silicon, substitutional chromium impurity (CrSi), charge -1, spin 3/2, about C3v symmetry, nucleus: Si with 4 Si at 2.32 to 2.36 Å, 3.8 Å from the atom with the most spin, mean of 3 alike | DD-PBE0 on HSE06 geometries (remark: the isotropic part lacks core polarization) | isotropic HFCC of ²⁹Si -3.85 MHz | anisotropic ²⁹Si hyperfine constant b (A∥ = a + 2b) 0.19 MHz